Simulation summary

According to r2SCAN, Ra2CuP2O8 (#12) has a hole mass 5° off the bc-plane normal of 12 mₑ and a mh* (∥ b) of 24 mₑ. At the HSE06 level, TiCu2Li2S4 (#121) shows a theoretical direct band gap of 2.91 eV and a bandgap calculated with spin–orbit coupling (SOC) of 2.73 eV. According to r2SCAN+rVV10, 99Ru Mössbauer spectroscopy of ruthenium diselenide (#12) has a Ru IS vs. Ru metal of -0.40 mm/s, a Ru quadrupole coupling constant of 0.70 mm/s, a Vzz(Ru) of 9.04 ×10²¹ V/m² and a Ru-site field-gradient asymmetry parameter of 0.11. At the r2SCAN+rVV10 shifted to the HSE06 gap level, InSiPo (#166) shows a real part of the refractive index at 589 nm with the electric field perpendicular to c of 4.21 and a RI at 589 nm (along c) of 4.15.